At the DD-RSH-CAM level, substitutional manganese on the lithium site (Mn_Li) in ferroelectric lithium niobate in R3c, No. 161 (remark: this method missed its lab check on levels) shows a zero-phonon line for electron capture in charge state +2 of 3.36 eV, a relaxation energy for electron capture in charge state +2 of 1.79 eV, a mean phonon energy ħω for electron capture at q = +2 of 70 meV, a lower bound on the Huang–Rhys factor S for electron capture in charge state +2 of 25.5, a classical barrier for nonradiative electron capture in the +2 charge state of 0.34 eV and a PL peak position for radiative electron capture by the +2 charge state of 1.57 eV.
According to hybrid DFT (HSE06), B on Zn's site in zinc-blende ZnS in F-43m (remark: a charge may not be stable; this method missed its lab check on levels) has a zero-phonon line energy E_ZPL for capture of a hole by the defect with charge 0 of 3.18 eV, a lattice relaxation energy for hole capture by the 0 charge state of 1.05 eV, an average phonon energy for hole capture in charge state 0 of 25 meV, a lower limit on the Huang–Rhys factor for hole capture by a center of charge 0 of 42.2, a classical nonradiative hole-trapping barrier (defect charge 0 before capture) of 1.08 eV and an emission peak energy for radiative hole capture in charge state 0 of 2.13 eV.
According to DD-RSH-CAM, interstitial tantalum (Taᵢ) in tetragonal ordered AlSb₀.₅As₀.₅ in P4̄m2, No. 115 (ordered alloy) (remark: a lower state may be missing; this method missed its lab check on levels) has a zero-phonon line energy E_ZPL for capture of a hole by the defect with charge +1 of 0.79 eV, a lattice relaxation energy for hole capture by the +1 charge state of 0.14 eV, an average phonon energy for hole capture in charge state +1 of 35 meV, a lower limit on the Huang–Rhys factor for hole capture by a center of charge +1 of 4.1, a classical nonradiative hole-trapping barrier (defect charge +1 before capture) of 0.74 eV and an emission peak energy for radiative hole capture in charge state +1 of 0.65 eV.
At the DD-RSH-CAM level, interstitial gold (Auᵢ) in tetragonal ordered Mg₀.₅Zn₀.₅Se in P4̄m2, No. 115 (ordered alloy) (remark: a lower state may be missing; a charge may not be stable; this method missed its lab check on levels) shows a zero-phonon line energy E_ZPL for capture of a hole by the defect with charge 0 of 2.98 eV, a lattice relaxation energy for hole capture by the 0 charge state of 0.50 eV, an emission peak energy for radiative hole capture in charge state 0 of 2.48 eV and a PL FWHM (300 K, hole capture, initial charge 0) of 0.39 eV.
According to r2SCAN with HSE06 band edges, substitutional iridium on the aluminum site (Ir_Al) in cubic ordered In₀.₂₅Al₀.₇₅As in P4̄3m, No. 215 (ordered alloy) has a zero-phonon line for electron capture in charge state +1 of 1.38 eV, a relaxation energy for electron capture in charge state +1 of 0.13 eV, a mean phonon energy ħω for electron capture at q = +1 of 29 meV, a lower bound on the Huang–Rhys factor S for electron capture in charge state +1 of 4.4, a classical barrier for nonradiative electron capture in the +1 charge state of 3.02 eV and an emission FWHM at 300 K for electron capture in charge state +1 of 0.20 eV.
At the DD-RSH-CAM level, titanium on a lattice site (Ti_Si) in silicon (remark: this method missed its lab check on levels) shows a zero-phonon line energy E_ZPL for capture of a hole by the defect with charge -1 of 0.88 eV, a lattice relaxation energy for hole capture by the -1 charge state of 0.05 eV, an emission peak energy for radiative hole capture in charge state -1 of 0.83 eV and a PL FWHM (300 K, hole capture, initial charge -1) of 0.12 eV.
At the DD-RSH-CAM level, interstitial iron (Feᵢ) in monoclinic Al₇BN₈ in Cm, No. 8 (ordered alloy) (remark: a lower state may be missing; this method missed its lab check on levels) shows a zero-phonon line for electron capture in charge state +2 of 3.16 eV, a relaxation energy for electron capture in charge state +2 of 1.30 eV, a mean phonon energy ħω for electron capture at q = +2 of 84 meV, a lower bound on the Huang–Rhys factor S for electron capture in charge state +2 of 15.5, a classical barrier for nonradiative electron capture in the +2 charge state of 0.67 eV and a PL peak position for radiative electron capture by the +2 charge state of 1.86 eV.
According to DD-RSH-CAM, interstitial platinum (Ptᵢ) in cubic calcium fluoride in Fm3̄m, No. 225 (remark: a lower state may be missing; this method missed its lab check on levels) has a zero-phonon line for electron capture in charge state +2 of 6.74 eV, a relaxation energy for electron capture in charge state +2 of 2.44 eV, a mean phonon energy ħω for electron capture at q = +2 of 55 meV, a lower bound on the Huang–Rhys factor S for electron capture in charge state +2 of 44.4, a classical barrier for nonradiative electron capture in the +2 charge state of 1.89 eV and a PL peak position for radiative electron capture by the +2 charge state of 4.30 eV.
According to r2SCAN with HSE06 band edges, substitutional palladium on the yttrium site (Pd_Y) in rhombohedral yttrium oxyfluoride has a zero-phonon line energy E_ZPL for capture of a hole by the defect with charge -2 of 4.13 eV, a lattice relaxation energy for hole capture by the -2 charge state of 1.48 eV, an average phonon energy for hole capture in charge state -2 of 54 meV, a lower limit on the Huang–Rhys factor for hole capture by a center of charge -2 of 27.4, a classical nonradiative hole-trapping barrier (defect charge -2 before capture) of 1.19 eV and a PL FWHM (300 K, hole capture, initial charge -2) of 0.75 eV.
According to hybrid DFT (HSE06), substitutional iridium on the lead site (Ir_Pb) in tetragonal lead titanate has a zero-phonon line for electron capture in charge state 0 of 1.69 eV, a relaxation energy for electron capture in charge state 0 of 0.89 eV, a mean phonon energy ħω for electron capture at q = 0 of 67 meV, a lower bound on the Huang–Rhys factor S for electron capture in charge state 0 of 13.4, a classical barrier for nonradiative electron capture in the 0 charge state of 0.18 eV and a PL peak position for radiative electron capture by the 0 charge state of 0.80 eV.
According to hybrid DFT (HSE06), substitutional tungsten on the gallium site (W_Ga) in cubic ordered Ga₀.₇₅Al₀.₂₅P in P4̄3m, No. 215 (ordered alloy) has a zero-phonon line energy E_ZPL for capture of a hole by the defect with charge 0 of 1.17 eV, a lattice relaxation energy for hole capture by the 0 charge state of 0.10 eV, an emission peak energy for radiative hole capture in charge state 0 of 1.07 eV and a PL FWHM (300 K, hole capture, initial charge 0) of 0.17 eV.
According to hybrid DFT (HSE06), interstitial cobalt (Coᵢ) in indium arsenide (remark: a lower state may be missing; a charge may not be stable; this method missed its lab check on levels) has a zero-phonon line for electron capture in charge state +2 of 0.25 eV.
At the r2SCAN with HSE06 band edges + a polaron self-interaction correction level, Br on N's site in ScAl7N8 in Cm (an ordered alloy, on the 2a site with 4 Al neighbours at a mean 1.94 Å) shows a zero-phonon line energy E_ZPL for capture of a hole by the defect with charge +1 of 4.54 eV, a lattice relaxation energy for hole capture by the +1 charge state of 0.68 eV, an average phonon energy for hole capture in charge state +1 of 84 meV, a lower limit on the Huang–Rhys factor for hole capture by a center of charge +1 of 8.1, a classical nonradiative hole-trapping barrier (defect charge +1 before capture) of 5.47 eV and a PL FWHM (300 K, hole capture, initial charge +1) of 0.59 eV.
At the r2SCAN+rVV10 with HSE06 band edges level, substitutional chromium on the cadmium site (Cr_Cd) in cubic ordered Mg₀.₇₅Cd₀.₂₅Te in P4̄3m, No. 215 (ordered alloy) (remark: this method missed its lab check on levels) shows a zero-phonon line energy E_ZPL for capture of a hole by the defect with charge -1 of 1.85 eV, a lattice relaxation energy for hole capture by the -1 charge state of 0.22 eV, an average phonon energy for hole capture in charge state -1 of 25 meV, a lower limit on the Huang–Rhys factor for hole capture by a center of charge -1 of 8.8, a classical nonradiative hole-trapping barrier (defect charge -1 before capture) of 2.97 eV and a PL FWHM (300 K, hole capture, initial charge -1) of 0.26 eV.
According to DD-RSH-CAM, interstitial palladium (Pdᵢ) in cubic ordered AlSb₀.₇₅As₀.₂₅ in P4̄3m, No. 215 (ordered alloy) (remark: a lower state may be missing; this method missed its lab check on levels) has a zero-phonon line for electron capture in charge state +1 of 1.28 eV.
According to DD-RSH-CAM, substitutional niobium on the boron site (Nb_B) in c-boron nitride has a zero-phonon line energy E_ZPL for capture of a hole by the defect with charge 0 of 3.75 eV, a lattice relaxation energy for hole capture by the 0 charge state of 0.46 eV, an average phonon energy for hole capture in charge state 0 of 133 meV, a lower limit on the Huang–Rhys factor for hole capture by a center of charge 0 of 3.4, a classical nonradiative hole-trapping barrier (defect charge 0 before capture) of 5.92 eV and an emission peak energy for radiative hole capture in charge state 0 of 3.30 eV.
At the DD-RSH-CAM level, substitutional potassium on the tin site (K_Sn) in cassiterite (tin dioxide) shows a zero-phonon line for electron capture in charge state +1 of 2.19 eV, a relaxation energy for electron capture in charge state +1 of 1.29 eV, a mean phonon energy ħω for electron capture at q = +1 of 49 meV, a lower bound on the Huang–Rhys factor S for electron capture in charge state +1 of 26.5, a classical barrier for nonradiative electron capture in the +1 charge state of 0.16 eV and a PL peak position for radiative electron capture by the +1 charge state of 0.90 eV.
At the DD-RSH-CAM level, substitutional calcium on the molybdenum site (Ca_Mo) in 3R-molybdenum disulfide in R3m, No. 160 shows a zero-phonon line for electron capture in charge state -1 of 0.66 eV, a relaxation energy for electron capture in charge state -1 of 0.04 eV, a PL peak position for radiative electron capture by the -1 charge state of 0.63 eV and an emission FWHM at 300 K for electron capture in charge state -1 of 0.10 eV.
At the DD-RSH-CAM level, substitutional scandium on the lithium site (Sc_Li) in ferroelectric lithium tantalate in R3c, No. 161 shows a zero-phonon line energy E_ZPL for capture of a hole by the defect with charge +1 of 5.94 eV, a lattice relaxation energy for hole capture by the +1 charge state of 0.93 eV, an average phonon energy for hole capture in charge state +1 of 88 meV, a lower limit on the Huang–Rhys factor for hole capture by a center of charge +1 of 10.6, a classical nonradiative hole-trapping barrier (defect charge +1 before capture) of 6.77 eV and an emission peak energy for radiative hole capture in charge state +1 of 5.01 eV.
At the hybrid DFT (HSE06) level, substitutional manganese on the magnesium site (Mn_Mg) in magnesium aluminate spinel in Fd3̄m, No. 227 (remark: this method missed its lab check on levels) shows a zero-phonon line for electron capture in charge state +1 of 5.14 eV, a relaxation energy for electron capture in charge state +1 of 1.50 eV, a mean phonon energy ħω for electron capture at q = +1 of 87 meV, a lower bound on the Huang–Rhys factor S for electron capture in charge state +1 of 17.3, a classical barrier for nonradiative electron capture in the +1 charge state of 2.20 eV and a PL peak position for radiative electron capture by the +1 charge state of 3.64 eV.
According to hybrid DFT (HSE06), substitutional chromium on the lead site (Cr_Pb) in rhombohedral ordered PbZr₀.₅Ti₀.₅O₃ in R3m, No. 160 (3a site, CN = 9 (O), d_avg = 2.77 Å) (remark: a lower state may be missing; this method missed its lab check on levels) has a zero-phonon line for electron capture in charge state +1 of 2.05 eV, a relaxation energy for electron capture in charge state +1 of 1.97 eV, a mean phonon energy ħω for electron capture at q = +1 of 46 meV and a classical barrier for nonradiative electron capture in the +1 charge state of 0.00 eV.
According to r2SCAN with HSE06 band edges, substitutional ruthenium on the silicon site (Ru_Si) in orthorhombic silicon carbodiimide nitride in Aea2, No. 41 has a zero-phonon line energy E_ZPL for capture of a hole by the defect with charge -1 of 2.93 eV, a lattice relaxation energy for hole capture by the -1 charge state of 1.00 eV, an average phonon energy for hole capture in charge state -1 of 79 meV, a classical nonradiative hole-trapping barrier (defect charge -1 before capture) of 0.92 eV and a PL FWHM (300 K, hole capture, initial charge -1) of 0.69 eV.
At the r2SCAN with HSE06 band edges level, interstitial P in ceria (CeO2) in Fm-3m (remark: a lower state may be missing) shows a zero-phonon line energy E_ZPL for capture of a hole by the defect with charge +1 of 2.50 eV, a lattice relaxation energy for hole capture by the +1 charge state of 0.38 eV, an average phonon energy for hole capture in charge state +1 of 53 meV, a lower limit on the Huang–Rhys factor for hole capture by a center of charge +1 of 7.0, a classical nonradiative hole-trapping barrier (defect charge +1 before capture) of 3.00 eV and a PL FWHM (300 K, hole capture, initial charge +1) of 0.38 eV.
At the r2SCAN with HSE06 band edges level, interstitial cobalt (Coᵢ) in ordered Hf₀.₅Zr₀.₅O₂ in P2₁, No. 4 (ordered alloy) (remark: a lower state may be missing) shows a zero-phonon line for electron capture in charge state +2 of 3.06 eV, a relaxation energy for electron capture in charge state +2 of 1.16 eV, a mean phonon energy ħω for electron capture at q = +2 of 69 meV, a lower bound on the Huang–Rhys factor S for electron capture in charge state +2 of 16.7, a classical barrier for nonradiative electron capture in the +2 charge state of 0.78 eV and an emission FWHM at 300 K for electron capture in charge state +2 of 0.71 eV.
According to hybrid DFT (HSE06), substitutional copper on the indium site (Cu_In) in tetragonal ordered In₀.₅Al₀.₅P in P4̄m2, No. 115 (remark: this method missed its lab check on levels) has a zero-phonon line for electron capture in charge state -1 of 1.23 eV, a relaxation energy for electron capture in charge state -1 of 0.17 eV, a mean phonon energy ħω for electron capture at q = -1 of 37 meV, a lower bound on the Huang–Rhys factor S for electron capture in charge state -1 of 4.7, a classical barrier for nonradiative electron capture in the -1 charge state of 1.63 eV and a PL peak position for radiative electron capture by the -1 charge state of 1.06 eV.
At the hybrid DFT (HSE06) level, substitutional beryllium on the zinc site (Be_Zn) in ordered inverse spinel zinc orthostannate in P4₁22, No. 91 (4a site, CN = 6 (O), d_avg = 2.13 Å) (remark: a charge may not be stable) shows a zero-phonon line for electron capture in charge state +1 of 2.87 eV, a relaxation energy for electron capture in charge state +1 of 1.21 eV, a mean phonon energy ħω for electron capture at q = +1 of 49 meV, a lower bound on the Huang–Rhys factor S for electron capture in charge state +1 of 24.5, a classical barrier for nonradiative electron capture in the +1 charge state of 0.57 eV and a PL peak position for radiative electron capture by the +1 charge state of 1.66 eV.
According to r2SCAN with HSE06 band edges, substitutional vanadium on the aluminum site in CuAu-ordered Ga₀.₅Al₀.₅As in P4̄m2, No. 115 (ordered alloy) (remark: this method missed its lab check on levels) has a zero-phonon line energy E_ZPL for capture of a hole by the defect with charge -1 of 1.59 eV, a lattice relaxation energy for hole capture by the -1 charge state of 0.17 eV, an average phonon energy for hole capture in charge state -1 of 23 meV, a lower limit on the Huang–Rhys factor for hole capture by a center of charge -1 of 7.2, a classical nonradiative hole-trapping barrier (defect charge -1 before capture) of 3.01 eV and a PL FWHM (300 K, hole capture, initial charge -1) of 0.23 eV.
At the r2SCAN with HSE06 band edges level, Co on Zr's site in ZrO2 in P42/nmc (remark: this method missed its lab check on levels) shows a zero-phonon line for electron capture in charge state -1 of 3.21 eV, a relaxation energy for electron capture in charge state -1 of 0.97 eV, a mean phonon energy ħω for electron capture at q = -1 of 59 meV, a lower bound on the Huang–Rhys factor S for electron capture in charge state -1 of 16.5, a classical barrier for nonradiative electron capture in the -1 charge state of 1.29 eV and an emission FWHM at 300 K for electron capture in charge state -1 of 0.63 eV.
According to hybrid DFT (HSE06), substitutional ruthenium on the lead site (Ru_Pb) in galena (lead sulfide) in Fm3̄m, No. 225 (remark: this method missed its lab check on levels) has a zero-phonon line energy E_ZPL for capture of a hole by the defect with charge 0 of 0.49 eV, a lattice relaxation energy for hole capture by the 0 charge state of 0.21 eV, an average phonon energy for hole capture in charge state 0 of 23 meV, a lower limit on the Huang–Rhys factor for hole capture by a center of charge 0 of 9.1, a classical nonradiative hole-trapping barrier (defect charge 0 before capture) of 0.09 eV and an emission peak energy for radiative hole capture in charge state 0 of 0.28 eV.
According to DD-RSH-CAM, substitutional niobium on the scandium site (Nb_Sc) in cubic scandium oxide (8a site, CN = 6 (O), d_avg = 2.12 Å) has a zero-phonon line energy E_ZPL for capture of a hole by the defect with charge +1 of 4.24 eV, a lattice relaxation energy for hole capture by the +1 charge state of 1.11 eV, an average phonon energy for hole capture in charge state +1 of 78 meV, a lower limit on the Huang–Rhys factor for hole capture by a center of charge +1 of 14.2, a classical nonradiative hole-trapping barrier (defect charge +1 before capture) of 2.22 eV and an emission peak energy for radiative hole capture in charge state +1 of 3.13 eV.
At the r2SCAN with HSE06 band edges level, interstitial cobalt (Coᵢ) in rhombohedral barium titanate (remark: a lower state may be missing) shows a zero-phonon line for electron capture in charge state +3 of 2.08 eV, a relaxation energy for electron capture in charge state +3 of 0.71 eV, a mean phonon energy ħω for electron capture at q = +3 of 67 meV, a lower bound on the Huang–Rhys factor S for electron capture in charge state +3 of 10.6, a classical barrier for nonradiative electron capture in the +3 charge state of 0.66 eV and an emission FWHM at 300 K for electron capture in charge state +3 of 0.55 eV.
At the hybrid DFT (HSE06) level, substitutional rhodium on the silicon site (Rh_Si) in tetragonal hafnium silicate in I4₁/amd, No. 141 shows a zero-phonon line for electron capture in charge state 0 of 3.98 eV, a relaxation energy for electron capture in charge state 0 of 0.91 eV, a mean phonon energy ħω for electron capture at q = 0 of 77 meV, a classical barrier for nonradiative electron capture in the 0 charge state of 2.62 eV, a PL peak position for radiative electron capture by the 0 charge state of 3.08 eV and an emission FWHM at 300 K for electron capture in charge state 0 of 0.65 eV.